Calculated properties

Q: What does RPBE give for Ta/Cu(100) (single adatom, 3% biaxial compression) (remark: the same calculation in r2SCAN+rVV10 missed its lab check on metal adatoms; functionals disagree on its spin)?
A: The adsorption energy relative to the free atom (negative = bound) is -3.840 eV.

Q: What does RPBE//rev-vdW-DF2 give for O2* splitting into 2 O* on Ru(10-15) precovered with 2.4 Me-amd per nm² (1.69 nm² cell, Me-amd: N,N'-dimethylacetamidinate) (remark: not checked against measurements; an adsorbed state may be short-lived; it may split as it lands)?
A: The reaction energy with each species adsorbed separately is -3.36 eV.

Q: What does r2SCAN+rVV10 give for the band of the antisymmetric deformation of CH3 bonded to C (mixed with the scissor of CH2 bonded to two C; 2 modes per cell) at the reacting site before the step O-H* + O-Si(nPr)Cl2* → (O)2Si(nPr)Cl* + HCl (earlier: Si(nPr)Cl3 binds at O-H and loses Cl as HCl) on amorphous SiO2 slab bearing 4.1 OH per square nanometer of surface (1.5 nm² cell) (remark: not checked against measurements; one small patch, and a learned potential made the glass)?
A: The infrared intensity I_⊥ (per cell, field perpendicular to the surface plane) is 2.2 km/mol.

Q: What does rev-vdW-DF2 give for an ordered monolayer of C6H6O (R-OH → RO* + ½ H2, R = phenyl) on clean TiN(100) (remark: this kind of calculation missed its lab check; at one density or more, a ring has leant over, and binds through its carbons)?
A: The surface coverage that minimizes the energy per molecule (out of 3.2, 3.74 and 4.48) is 3.20 molecules/nm².

Q: What does B3LYP-D4/C-PCM give for the second transition state in the aqueous cleavage of the Si-H bond of Si(SiH3)2F-H (a cluster model of silicon) by acid hydrolysis with H3O⁺ (3 further explicit waters, etchant at 1 mol/L, associative path; at this point: Si-H breaks and 2 H transfers)?
A: The d(Si–H) for the bond to the leaving group is 1.734 Å and the unsigned wavenumber of the imaginary mode is 836 cm⁻¹.

Q: What does r2SCAN + transition-state theory with a kT/h prefactor give for an ordinary Si-O bond near the interface of SiO2 with 4H-SiC(11-20) (0.2 Å into the 4H-SiC from interface 1, total charge 0, reaction: Si-O + H2O → Si-OH + H-O) (remark: one path at one site in one model; may include a change elsewhere in the stack; the products have a lower arrangement; not checked against measurements)?
A: The log10(k_rev/s⁻¹) with zero-point energy correction at 125 °C is -5.3 and the log10(k_rev/s⁻¹) with zero-point energy correction at 400 °C is 2.4.

Task: estimate the r2SCAN meta-GGA result for an O atom (bonded to 3 Zn at 1.84 to 1.93 Å) in a-InGaZnO (In:Ga:Zn = 1:3:6) (defect-free, quenched sample 8) (remark: such values missed their lab check; a learned potential made the glass).
Answer: ¹⁷O NMR quadrupolar coupling parameter C_Q 3.48 MHz and asymmetry η_Q of the quadrupole coupling tensor 0.20

Task: estimate the HSE06 on r2SCAN geometries result for an O atom (bonded to 2 Ga and 1 Zn; 3.91 Å from the defect) at interstitial H (charge +1; as a hydroxyl; nearest metals Zn at 2.5 Å, Ga at 2.6 Å, In at 2.6 Å, In at 2.7 Å and In at 2.7 Å) in a-InGaZnO (In:Ga:Zn = 2:3:1) (remark: such values missed their lab check; a learned potential made the glass).
Answer: ¹⁷O NMR quadrupolar coupling parameter C_Q 5.41 MHz

Task: estimate the DFT (PBEsol) result for Br diffusion in Rh (bulk) (remark: the same calculation in r2SCAN missed its lab check).
Answer: overall diffusion activation energy (migration plus any defect formation) 3.32 eV

Task: estimate the r2SCAN ΔSCF on r2SCAN+rVV10 geometries result for a C atom (bonded to O, and to 2 N of the surface) of intact adsorbed CO on bare β-Si3N4(10-10) (coverage 0.76 per nm²) (remark: its lab check passed, but had no case like this; a bond of the surface opens; less sure, as electrons probably drifted into a level that the hole pulls down).
Answer: C 1s binding energy (referenced to the vacuum level of the adsorbate-free surface, calibrated to one measured line) 293.73 eV

Q: What does LAK on r2SCAN geometries give for an O atom (bonded to 3 In and 1 Zn; 2.29 Å from the defect) at interstitial H (charge +1; as a hydroxyl; nearest metals Zn at 2.3 Å, Ga at 2.4 Å, In at 2.6 Å, Ga at 3.0 Å and In at 3.0 Å) in a-InGaZnO (In:Ga:Zn = 3:2:1) (remark: such values missed their lab check; a learned potential made the glass)?
A: The ¹⁷O NMR quadrupolar coupling parameter C_Q is 2.68 MHz.

Task: estimate the transition-state theory on RPBE//r2SCAN+rVV10 result for the etch step (*Ge)(*Si)GeF2 + HF(g) + H2O(g) → (*Ge)GeF3 + *SiH + H2O(g) (HF breaking the Ge-Si back bond, with H2O as the proton's relay; once the site has reacted with 1 HF) on H-terminated Si0.5Ge0.5(100)-(2×1) with one H per dimer atom (at the Ge that starts bonded to F at 1.75, F at 1.77, Si at 2.39 and Ge at 2.43 Å, whose 2.39 Å bond breaks, 1.22 nm² cell) (remark: r2SCAN+rVV10 missed its lab check on barriers; a lower path may exist; one random arrangement of the alloy).
Answer: decadic logarithm of the barrier-crossing rate constant in s⁻¹ from the adsorbed state at 25 °C -20.4

Q: What does CCSD(T)//ωB97X-D3(BJ) give for the gas-phase ligand exchange SiH2(OCH3)2 + SiH4 → SiH3OCH3 + SiH3OCH3 (remark: not checked against measurements)?
A: The Δ_rH(298 K) is 30.3 kJ mol⁻¹.

Q: What does r2SCAN meta-GGA give for an O atom (bonded to 3 In and 1 Zn; 3.07 Å from the defect) at an O vacancy holding one H (charge +1; as H on metal; the missing O was bonded to 1 In and 2 Zn; nearest metals Zn at 1.9 Å, In at 1.9 Å, Zn at 2.4 Å, In at 3.4 Å and In at 3.5 Å) in amorphous In-Zn oxide (In:Zn = 2:1) (remark: such values missed their lab check; a learned potential made the glass)?
A: The ¹⁷O NMR quadrupolar coupling parameter C_Q is 3.28 MHz and the asymmetry η_Q of the quadrupole coupling tensor is 0.58.

Q: What does r2SCAN on HSE06 geometries give for a N–Zr defect pair (N_O–Zr_Hf) in m-HfO2 (charge 0, spin 1/2, on the O site with 3 Hf at a mean 2.08 Å, about C1 symmetry, nucleus: O with 3 Hf at 2.14 to 2.26 Å and 1 Zr at 2.25 Å, 2.97 Å from the atom with the most spin) (remark: this charge is never the stable one)?
A: The ¹⁷O C_Q is -0.60 MHz and the spin density integrated over the atom's Voronoi cell is 0.016 electrons.

Q: What does r2SCAN molecular dynamics give for the recoil ejection of O from the surface of pristine rutile TiO2(110) (kick along the outward normal to the O atom, which has 3 O-Ti bonds to the surface and lies 1.11 Å below the highest atom, 1.15 nm² cell at 0 K, one trajectory after a recoil of 11.02 eV)?
A: The normal component of the O kinetic energy after 59.42 fs is 0.86 eV.

Q: What does PBEsol on HSE06 geometries give for an O–vacancy defect pair (O_N–V_B) in cubic BN (space group #216) (charge +1, spin 3/2, about C3v symmetry, nucleus: B with 4 N at 1.53 to 1.57 Å, 1.53 Å from the atom with the most spin, mean of 3 alike) (remark: a state with opposed spins is lower; not HSE06's ground state)?
A: The isotropic component of the boron-11 hyperfine interaction is -5.05 MHz, the b(¹¹B) (A∥ = a + 2b) is 0.87 MHz, the C_Q(¹¹B) is 0.33 MHz and the spin density integrated over the atom's Voronoi cell is 0.001 electrons.

Task: estimate the PBEsol on r2SCAN geometries result for one excess Hf atom in hydrogenated a-SiN at 20 at.% H (Fermi level at mid-gap) (remark: not checked against measurements; the glass is a bond-switching model; no lower charge was tried).
Answer: lowest-energy charge state 0.00 e

Q: What does HISS give for Au on Si's site near the interface of pseudomorphic Si0.75Ge0.25 on Si(001) (2.0 Å into the Si from interface 1, at a site bonded to 4 Si, Fermi level at the VBM of Si0.75Ge0.25, against fcc Au and Si) (remark: one site in one model; a hybrid's energy for a metal is a doubtful reference; not checked against measurements)?
A: The defect formation energy in charge state +2 is 2.51 eV, the defect formation energy in charge state +1 is 2.18 eV, the defect formation energy in charge state 0 is 2.27 eV, the defect formation energy in charge state -1 is 2.77 eV and the defect formation energy in charge state -2 is 3.85 eV.

Task: estimate the harmonic transition-state theory on r2SCAN+rVV10//rev-vdW-DF2 result for the reaction SiBr3N(CH3)2* → N(CH3)2* + SiBr3* on Mo/Si-terminated tetragonal MoSi2(110) (remark: the same calculation in rev-vdW-DF2 missed its lab check on barriers; an adsorbate has partly split; only an estimate, as no saddle converged).
Answer: base-10 logarithm of the forward reaction rate constant in s⁻¹ at 200 °C 1.1, base-10 logarithm of the forward reaction rate constant in s⁻¹ at 300 °C 3.2 and base-10 logarithm of the forward reaction rate constant in s⁻¹ at 400 °C 4.7

Q: What does G0W0@ωB97X-D3(BJ)//ωB97X-D3(BJ) give for gaseous TiF2(OH)2 (name: difluorodihydroxotitanium) (remark: not checked against measurements)?
A: The E_B of occupied level 1 (numbered from the HOMO, degenerate levels grouped) is 12.7 eV, the E_B of occupied level 2 (numbered from the HOMO, degenerate levels grouped) is 13.1 eV, the E_B of occupied level 3 (numbered from the HOMO, degenerate levels grouped) is 13.5 eV, the E_B of occupied level 4 (numbered from the HOMO, degenerate levels grouped) is 14.6 eV, the E_B of occupied level 5 (numbered from the HOMO, degenerate levels grouped) is 15.2 eV and the E_B of occupied level 6 (numbered from the HOMO, degenerate levels grouped) is 15.7 eV.

Q: What does r2SCAN+rVV10 give for wz-Al0.67Sc0.33N with a cation-site Y concentration of 16.7% ((0001) film at +1% biaxial strain, one quasi-random Al24Sc16Y8N48 cell)?
A: The average internal parameter u is 0.4167.

Task: estimate the B3LYP-D4/C-PCM with 12 explicit outer waters result for [Co(C2H8N2)3]2+ in water (octahedral, quartet, ligand bound by 6 amine N; ligand, in any protonation state: ethylenediamine).
Answer: average Co–N(amine) bond length 2.191 Å, number of solute–outer water hydrogen bonds with the solute as donor 5 and no. of H-bonds accepted from outer H₂O 0.00

Task: estimate the HISS result for the Si-site vacancy in the interface region of Al2O3 on a 4H-SiC(0001) substrate (4.0 Å into the 4H-SiC from interface 2, the C face, (000-1), of 4H-SiC against Al2O3, at a site bonded to 4 C, Fermi level at the VBM of 4H-SiC, against Si) (remark: one site in one model; the defect moves or rebonds away from this site; includes a wider rearrangement of the stack; involves a charge that breaks a bond of the interface's own; not checked against measurements).
Answer: defect formation energy in charge state 0 7.47 eV